DFT results

Task: estimate the r2SCAN result for the Ni5 Si3 Th1 (010) surface (space group Cmcm, orthorhombic) (NM calculation).
Answer: E$_{surf}$ 2.01 J m⁻²

Task: estimate the the study of a defect (r2SCAN, against HSE06's band edges, with one trapped carrier's self-interaction removed) result for Ag at the Cd position in As4 Cd1 Mg1 Si2 (space group I$\bar{4}$, tetragonal).
Answer: defect formation energy for a midgap Fermi level, minimized over the allowed atomic chemical potentials 0.36 eV and formation energy of the defect on its preferred site (Fermi level at midgap, most favourable chemical potentials) 0.36 eV